Within DFT (r2SCAN), an atomically thin sheet of Pt3S2TeSe3 is found to have an E_mix (reference: Pt3S2Se4 and Pt3S2Te4 sheets of the same type) of 6.168 meV atom⁻¹.